First-principles data

Compound  Symmetry  System  Functional  Remark  Result
amorphous mixed oxide of indium, gallium and zinc in the atomic proportions 1:3:6  -  Zn atom (with a share of the trapped electrons; neighbours O at 2.00, 2.06 and 2.12 Å; nearest metal Ga at 2.55 Å; 2.35 Å from the defect) at interstitial H (charge -1; as a hydroxyl; nearest metals Ga at 2.3 Å, Zn at 2.3 Å, Zn at 2.6 Å, Zn at 2.7 Å and Zn at 2.8 Å)  HSE06 ΔSCF on r2SCAN geometries  not checked against measurements; a learned potential made the glass; metals trap two of the electrons, and in HSE06 such forms are almost never as stable as charge +1; without the cell's charged background, about 0.2 eV higher per unit of positive charge  core-level Zn 2p binding-energy shift (relative to its element's mean in the defect-free film) 0.00 eV
V_O in a-In-Zn-O (In:Zn = 1:1)  -  25 sampled sites that can trap electrons, Fermi level at the conduction band minimum  HISS  a learned potential made the glass; not checked against measurements  share of sites whose stable charge is +2 56 %; share of sites whose stable charge is 0 44 %
Ni2Si  Pnma  Mn migration by the vacancy mechanism, on Ni's site, paired with a vacancy of Ni, axes b < a < c  RPBE on r2SCAN geometries  not checked against measurements  solute-vacancy binding energy (positive if they attract) 0.16 eV
ordered Hf0.5Zr0.5O2  #7  Ga–W defect pair (Ga_Hf–W_Hf), polar orthorhombic phase, Hf and Zr in alternate (001) planes, charge 0, spin 1/2, about C1 symmetry, nucleus: O with 1 W at 2.04 Å, 2 Zr at 2.15 to 2.33 Å and 1 Hf at 2.31 Å, 2.04 Å from the atom with the most spin  DD-PBE0 on HSE06 geometries  -  isotropic ¹⁷O hyperfine coupling a 0.39 MHz; axial ¹⁷O hyperfine coupling b (A∥ = a + 2b) -5.07 MHz; quadrupole coupling eQVzz/h of ¹⁷O -2.15 MHz; net spin on the atom (in its Voronoi cell) 0.041 electrons
diamond cubic Si  #227  substitutional Cd, net spin 2 μB at charge 0 and 1 μB at charge -1  r2SCAN  the spin is unsure  mass-weighted displacement ΔQ between the charge states (0/-1) 1.29 amu^½ Å; largest displacement of an atom between the charge states (0/-1) 0.07 Å
Al2SiO5 with an amorphous structure  -  reaction Al-O + NH3 → Al-NH2 + H-O of one molecule with one Al-O bond, at one 1.8 Å bond picked as typical, with the attacked Al bonded to 4 O, and the leaving O to 1 Si and 2 Al at angles of 92° and 138° to the bond, with the molecule beside it, before it reacts  r2SCAN+rVV10  a learned potential made the glass; other bonds change too  distance from the attacked Al to the leaving O 1.88 Å; distance from the attacked Al to the molecule's N 2.09 Å; distance from the molecule's N to the transferred H 1.03 Å; distance from the leaving O to the transferred H 2.57 Å
clean (-111)-oriented monoclinic ZrO2 surface  -  O atom (in C3H5O2; bonded to C, and to Zr of the surface; one of 2 alike) of reacted EtCOOH (split into C3H5O2 (on Zr) and H (on O)), coverage 0.75 per nm²  r2SCAN ΔSCF on r2SCAN+rVV10 geometries  its lab check passed, but had no case like this; other products may be lower  core-level O 1s binding energy (from the vacuum level of the adsorbate-free surface, calibrated to one measured line) 536.92 eV; core-level O 1s binding-energy shift (relative to the substrate's own line) 1.77 eV; initial-state part of the O 1s shift (relative to the substrate's own line) 0.58 eV; final-state (screening) part of the O 1s shift (relative to the substrate's own line) 1.19 eV
Pd2Al3  #164  freestanding nanowire (growth direction [0001], diameter 0.82 nm), 17 atoms per repeat, as Al10Pd7  RPBE on rescaled r2SCAN geometries  -  density of states at the Fermi level 0.510 states/(eV atom)
hydroxylated α-cristobalite SiO2(101) (single silanols, 4.9 OH/nm²)  -  C atom (in C2H6ClO3Si; bonded to 3 H and O) of the adsorbed product of the step O-SiMe2Cl* + O3 → O-SiMeCl(OOOMe)* (earlier: SiMe2Cl2 binds at O-H and loses Cl as HCl), coverage 0.61 per nm²  PBEsol ΔSCF on r2SCAN+rVV10 geometries  its lab check passed, but had no case like this; the product may have lower forms  core-level C 1s binding energy (from the vacuum level of the adsorbate-free surface, calibrated to one measured line) 292.21 eV
individual Mn atom on the (110) surface of Ag  -  -  transition-state theory on RPBE with r2SCAN+rVV10's prefactor  the same calculation in r2SCAN+rVV10 missed its lab check on barriers  rate per path of hopping in the second easiest direction (25 °C) 0.015 s⁻¹; rate per path of hopping in the second easiest direction (100 °C) 11 s⁻¹; rate per path of hopping in the second easiest direction (250 °C) 21000 s⁻¹; rate per path of hopping in the second easiest direction (400 °C) 1.4e+06 s⁻¹
calcium and tantalum co-doped o-HfO2 (Pbcn), dopant contents 6.25% Ca and 12.5% Ta of cation sites  -  stress-free, one quasi-random Hf26Ta4Ca2O64 cell  HSE06 on r2SCAN+rVV10 geometries  not checked against measurements  energy relative to the polar Pca21 phase -18.1 meV per formula unit
orthorhombic antipolar Hf0.5Zr0.5O2 (space group No. 61, Pbca) containing tin on 6.25% of its cation sites  -  clamped to the polar phase's (001) plane at +2% biaxial strain, in its own lowest orientation, one quasi-random Hf15Zr15Sn2O64 cell  r2SCAN  not checked against measurements  shortest edge of the pseudocubic cell 4.943 Å; middle edge of the pseudocubic cell 5.148 Å; longest edge of the pseudocubic cell 5.381 Å
amorphous InGaZnO4 with 6.9 OH/nm²  -  reaction O-SnBr3* + H2O → O-SnBr2(OH)* + HBr (co-reactant's ligand exchange; following O-H* + SnBr4 → O-SnBr3* + HBr; the grafted Sn is bonded to three O of the surface), 1.16 nm² cell  r2SCAN+rVV10  one patch of a glass that a learned potential made; other bonds change too  zero-point correction to the reaction energy (from the separated reactants to the separated products) -0.06 eV
AlAs  #216  substitutional Si on the As site at the Al-core 90° Shockley partial, Burgers vector 1/6⟨112⟩, line along ⟨110⟩, glide plane (111), core structure: glide set, with the double-period reconstruction, one defect per 16.1 Å of line  r2SCAN  this method missed its lab check in Si; includes the potential of a charged line, which depends on the cell  binding energy to the dislocation (positive if they attract, Fermi level at mid-gap, charge +1 at the core and -1 in the bulk) 0.67 eV; binding energy to the dislocation (positive if they attract, charge -1) 0.07 eV
amorphous mixed oxide of indium, gallium and zinc in the atomic proportions 10:1:1  -  O atom (neighbours In at 2.05 Å (which has 5 O), In at 2.07 Å (6 O), In at 2.13 Å (6 O); 3.35 Å from the defect) at an O vacancy holding one H (charge +1; as H on metal; the missing O was bonded to 2 In and 1 Ga; nearest metals Ga at 2.0 Å, In at 2.3 Å, In at 2.7 Å, Zn at 3.7 Å and Ga at 3.8 Å)  HSE06 on r2SCAN geometries  such values missed their lab check; a learned potential made the glass  quadrupole coupling C_Q of ¹⁷O 6.05 MHz; field-gradient asymmetry η 0.45
a-InZnO (In:Zn = 5:1)  -  Zn atom (bonded to 4 O; 3.19 Å from the defect) at an O vacancy (charge +2; the missing O was bonded to 2 In and 1 Zn; nearest metals Zn at 2.3 Å, In at 2.3 Å, In at 2.5 Å, Zn at 3.0 Å and Zn at 3.1 Å)  r2SCAN  such values missed their lab check; a learned potential made the glass  quadrupole coupling C_Q of ⁶⁷Zn 14.0 MHz; field-gradient asymmetry η 0.85
the aqueous cleavage of the Si-O bond of Si(OH)2F-OSi(OH)3 (a cluster model of SiO2) by H3PO4  -  4 further explicit waters, etchant at 1 mol/L, associative path  ωB97M-V/SMD//B3LYP-D4  this method missed its lab check  Gibbs energy of the product complex relative to the separated reactants (25 °C) 36.1 kJ/mol
conversion of surface-bound cyclo[C(CH2CH3)CH(O)CHCHCH] to cyclo[C(CHCH3)CH(O)CHCHCH] by O adatoms, with OH* as co-product, on Rh(100)  -  -  RPBE//rev-vdW-DF2  not checked against measurements  reaction energy (each species adsorbed separately) -0.20 eV
TS of the protolysis Sn(CH3)4(g) + HCOOH(g) → Sn(HCOO)(CH3)3(g) + CH4(g)  -  singlet path  ωB97X-D3(BJ)  -  H-C distance (forming bond) 1.33 Å; H-C Mayer bond order (forming bond) 0.50
Bi3SbTe6  R-3m  O on Te's site, an ordered alloy, on the 6c site with 3 Bi neighbours at a mean 3.07 Å  r2SCAN+rVV10  -  Bader charge of the O atom (defect charge 0) -1.17 e
the product complex of the gas-phase protolysis PtF6 + CH3CH2OH → Pt(CH3CH2O)F5 + HF  -  triplet  ωB97X-D3(BJ)  -  H-F distance (bond that the reaction forms) 0.94 Å; H-F Mayer bond order (bond that the reaction forms) 0.92
gaseous WCl5(OtBu)  -  name: (tert-butoxo)pentachlorotungsten  ωB97X-D3(BJ)  -  zero-point energy 3.645 eV
Ru(tmm)(CO) adsorbed on Al/Ru-terminated RuAl(110)  -  tmm: trimethylenemethane  rev-vdW-DF2  -  shortest bond from adsorbate Ru to surface Ru 2.35 Å; shortest bond from adsorbate Ru to surface Al 2.46 Å; shortest bond from adsorbate C to surface Ru 1.96 Å; shortest bond from adsorbate H to surface Ru 2.01 Å; longest C-C bond length within the adsorbate 1.50 Å; longest Ru-C bond length within the adsorbate 2.07 Å
perovskite BaTiO3 with 1 La and 1 Li both substituting for Ba per 8 formula units  -  lowest arrangement found, stress-free, space group P4mm  HSE06 on r2SCAN+rVV10 geometries  not checked against measurements  theoretical band gap 3.35 eV